DFT results

Mg3NiO4 (Pm-3m), element: Ni / PBEsol+U+V / mean linear-response U 7.54 eV / mean extended Hubbard parameter V for metal–ligand pairs (linear response) 0.82 eV / d character of the VBM (PBEsol+U+V) 7 %